Calculated properties

Within HSE06, AgPt$_2$B in P$\bar{3}$m1 is found to have a lowest optical phonon at the zone centre (negative if imaginary) of 88.84 cm⁻¹.

cubic Ba2HfMnO6 in Fm-3m, #225 was studied in PET-OMat-S (machine-learned potential) (remark: not the ground state; without LO-TO splitting), where its top optical phonon equals 695 cm⁻¹.

Within HSEsol, In$_2$Mg$_2$Se$_5$ in P$\bar{3}$m1 is found to have a computed band gap of 1.4 eV.

AlCuPtNi in Pmmm (same cell size and shape as AgPtCuAl) was studied in r2SCAN, where its mean distance to the nearest neighbour equals 2.640 Å and its mean distance from the Ni site to its 12 nearest neighbours equals 2.739 Å.

Within HSE06, ordered Hf$_{0.5}$Zr$_{0.5}$Ni$_2$B$_2$ in Cmmm ([001]–[010] shear strain: +3.6%) (remark: without LO-TO splitting) is found to have a top optical phonon of 704 cm⁻¹.

ZrBaSiO$_5$ in C2/c was studied in HSE06, where its mean electron mass equals 1.06 electron masses.

Within PBEsol, Cs$_2$SiS$_3$ in C2/m (remark: without LO-TO splitting) is found to have a top optical phonon of 574 cm⁻¹.

PtSnS$_4$ in Imma was studied in PBEsol (remark: without LO-TO splitting), where its top optical phonon equals 339 cm⁻¹.

SrCu2SiS4 in I-42m (+3.6% biaxial strain in the (001) plane, other dimensions held) was studied in PBEsol (remark: without LO-TO splitting), where its top optical phonon equals 479 cm⁻¹.

Within HSE06, NbAlO$_4$ in Cmmm is found to have a lattice constant a of 6.357 Å, a lattice constant b of 6.489 Å, a lattice constant c of 2.976 Å, a density of 4.974 g/cm³ and a mean distance to the nearest neighbour of 1.938 Å.

ordered Hf$_{1.25}$Zr$_{0.75}$S in Cm was studied in optPBE-vdW, where its volume equals 20 Å³ per atom.

Rh$_6$Lu$_2$YCa$_3$ in Cmmm was studied in BEEF-vdW (remark: doubtful: it includes the strain energy of another functional's geometry), where its energy of formation equals -0.7 eV per atom.